With RPBE on rescaled rev-vdW-DF2 geometries, we obtain for Zn_Rh in Rh(111) (site depth 2.2 Å) (remark: the same calculation in rev-vdW-DF2 missed its lab check on pure metals) a substitutional energy of Zn at the Rh site (μ_Zn and μ_Rh from the pure solids) of -0.57 eV and an E_segr from a like site at 4.3 Å depth to this site (negative if exothermic) of -0.29 eV.

Calculations on Si_Cu in Cu(110) (site depth 1.2 Å) with rev-vdW-DF2 (remark: this method missed its lab check on pure metals) yield a substitutional energy of Si at the Cu site (μ_Si and μ_Cu from the pure solids) of -0.34 eV and an E_segr from a like site at 3.7 Å depth to this site (negative if exothermic) of -0.13 eV.

Calculations on substitutional Mo on one Si site 4.4 Å below the Si-terminated C54-TiSi2(111) surface (indexed with a < b < c) with RPBE on rescaled rev-vdW-DF2 geometries (remark: the same calculation in rev-vdW-DF2 missed its lab check on pure metals; the clean surface is partly reconstructed) yield a substitutional energy of Mo at the Si site (μ_Mo and μ_Si from the pure solids) of 1.57 eV.

With rev-vdW-DF2, we obtain for C in place of one Si atom 1.9 Å below the Si-terminated NbSi2(10-12) surface (C relaxes off the site) (remark: this method missed its lab check on pure metals) an E_sub (C from CH4(g) − 2 H2(g), Si to Si(s)) of 3.14 eV and an E_segr from a like site at 4.1 Å depth to this site (negative if exothermic) of -1.03 eV.

With r²SCAN+rVV10 on rescaled rev-vdW-DF2 geometries, we obtain for one iodine atom incorporated at the ruthenium lattice site 4.2 Å below the ruthenium/silicon-terminated (110) surface of RuSi with the CsCl-type structure (remark: the same calculation in rev-vdW-DF2 missed its lab check on pure metals) a formation energy of substitutional I on the Ru site relative to HI(g) − 1/2 H2(g) and Ru(s) of 8.57 eV.

Calculations on Sn substituting for one Ni atom at a depth of 4.0 Å in Ni/Si-terminated NiSi(111) (unit cell with b < a < c) with RPBE on rescaled rev-vdW-DF2 geometries (remark: the same calculation in rev-vdW-DF2 missed its lab check on pure metals; metastable, as a structure with a displaced host atom lies over 1 eV lower) yield a substitution energy (Sn taken from solid α-Sn, Ni returned to ferromagnetic solid Ni) of 3.76 eV.

With BEEF-vdW on rescaled rev-vdW-DF2 geometries, we obtain for the Ru(0001) slab with a single Cl-for-Ru substitution at 2.1 Å depth (remark: the same calculation in rev-vdW-DF2 missed its lab check on pure metals) a formation energy of substitutional Cl on the Ru site relative to HCl(g) − 1/2 H2(g) and Ru(s) of 4.49 eV and an E_segr from a like site at 4.2 Å depth to this site (negative if exothermic) of 0.04 eV.

With RPBE on rescaled rev-vdW-DF2 geometries, we obtain for Mo(111) with one top-layer Mo atom replaced by Cu (remark: the same calculation in rev-vdW-DF2 missed its lab check on pure metals) a substitutional energy of Cu at the Mo site (μ_Cu and μ_Mo from the pure solids) of -0.25 eV.

Calculations on As in place of one Mo atom 2.4 Å below the Si-terminated hexagonal MoSi2(10-11) surface with rev-vdW-DF2 (remark: this method missed its lab check on pure metals; metastable, as a structure with a displaced host atom lies over 1 eV lower) yield a reaction energy of As-for-Mo substitution by AsH3 gas, with 3/2 H2(g) and solid Mo as by-products of 2.99 eV and an E_segr from a like site at 4.6 Å depth to this site (negative if exothermic) of -0.83 eV.

Calculations on Sb in place of one Ti atom 4.2 Å below the Al-terminated γ-TiAl(110) surface (indices of the four-atom cell) with rev-vdW-DF2 (remark: this method missed its lab check on pure metals) yield a reaction energy of Sb-for-Ti substitution by SbH3 gas, with 3/2 H2(g) and solid Ti as by-products of -0.47 eV.

With BEEF-vdW on rescaled rev-vdW-DF2 geometries, we obtain for Sb in place of one Pt atom 4.0 Å below the Si-terminated PtSi(011) surface (axes b < a < c) (remark: the same calculation in rev-vdW-DF2 missed its lab check on pure metals; metastable, as a structure with a displaced host atom lies lower) a reaction energy of Sb-for-Pt substitution by SbH3 gas, with 3/2 H2(g) and solid Pt as by-products of 2.73 eV.

With r²SCAN+rVV10 on rescaled rev-vdW-DF2 geometries, we obtain for Al in place of one Si atom 1.4 Å below the Si-terminated NiSi2(111) surface (remark: the same calculation in rev-vdW-DF2 missed its lab check on pure metals) a substitutional energy of Al at the Si site (μ_Al and μ_Si from the pure solids) of -0.51 eV and an E_segr from a like site at 4.6 Å depth to this site (negative if exothermic) of 0.34 eV.